At the r2SCAN, without spin-orbit coupling, over all directions level, tetragonal HfTa6TeO20 [P-4m2] shows a CBM effective mass of 0.72 mₑ. At the r2SCAN level, half-Heusler LaPdBi shows a mass per unit volume of 9.09 g/cm^3, an E_compound − E_competing phases of -95 meV per atom and a cohesive energy (E_coh) of 4.54 eV/atom. At the r2SCAN level, orthorhombic ScSnSbO6(010) surface [Cmmm] shows an ionization potential (IP) of 7.57 eV. According to r2SCAN, triclinic Bi3NbO7(10-1) surface [P-1] (remark: perhaps lowered by a distortion) has a surface energy per unit area of 0.63 J/m². At the r2SCAN level, the (102) surface of WO3 [P21/c] shows a surface energy per unit area of 0.53 J/m². According to r2SCAN, the (21-1) surface of V2CrMnSi [Cm] has a surface energy per unit area of 2.33 J/m². At the r2SCAN level, rhombohedral Hf3Ta7C6 [R-3m] shows a K0 of 252 GPa. According to HSE06, on the structure from r2SCAN+U, tetragonal Cu2Be4SiO8 [P4_2/mcm] has a high-frequency dielectric constant ε∞ of 3.48.